AgCuZn₂Au₂Si₂Te₈ in P1; AMSET without the carriers' screening of phonons (r²SCAN's bands fitted to HSE06's, with spin-orbit coupling); hole mobility at 600 K (AMSET): 42 cm²/Vs; AMSET-calculated p-type power factor maximized over carrier concentration at 600 K: 14.3 μW/(cm K²); p-type Seebeck coefficient S (10¹⁹ cm⁻³, 600 K, AMSET): 338 μV K⁻¹; ZT_max (p-type, T = 600 K, κph assumed): 0.55; μh (AMSET, 600 K, second-best axis): 36 cm²/Vs; 1/τ_POP (holes, pure crystal, 600 K): 73.5 per ps